First-principles data

| crystal | case | theory | spin population summed over all Nb atoms [electrons] | spin population summed over all O atoms [electrons] | spin population summed over all Zr atoms [electrons] |
|---|---|---|---|---|---|
| monoclinic ZrO2 | Nb replacing Zr (NbZr), charge state 0, total spin 1/2, approximate point group C1 | PBEsol on HSE06 geometries | 0.66 | 0.22 | 0.12 |